Calculated properties

formula; case; functional; remark; result
bare Ge(100), with buckled dimers (p(2×2)); "surface Ge atom (bonded to 3 Ge, and to Cl of the adsorbate; 0.5 Å below the adsorbate-free surface's top heavy atom) beside reacted SiHCl3 (split into Cl2HSi (on Ge) and Cl (on Ge)), coverage 0.78 per nm²"; PBEsol ΔSCF on r2SCAN+rVV10 geometries; "its lab check passed, but had no case like this; a 3p hole stands in for the 3d one; other products may be lower"; "Ge 3d5/2 core ionization energy (relative to the vacuum level of the surface with no adsorbate, calibrated using one experimental peak) 34.27 eV; Ge 3d5/2 binding energy shift relative to the substrate peak 0.44 eV"
bare Si₀.₅Ge₀.₅(100) slab with surface dimers buckled in a p(2 × 2) pattern; "surface Ge atom (bonded to 3 Si, and to Al of the adsorbate; 0.3 Å below the adsorbate-free surface's top heavy atom) beside reacted AlEt3 (split into C4H10Al (on Ge) and C2H5 (on Si)), adsorbed at a surface density of 0.82 × 10¹⁴ per cm²"; r2SCAN ΔSCF on r2SCAN+rVV10 geometries; "its lab check passed, but had no case like this; one random arrangement of the alloy; a 3p hole stands in for the 3d one; other products may be lower"; "Ge 3d5/2 core ionization energy (relative to the vacuum level of the surface with no adsorbate, calibrated using one experimental peak) 33.73 eV; Ge 3d5/2 binding energy shift relative to the substrate peak -0.18 eV; Ge 3d5/2 initial-state shift vs. the substrate line -0.25 eV; Ge 3d5/2 final-state shift vs. the substrate line 0.07 eV"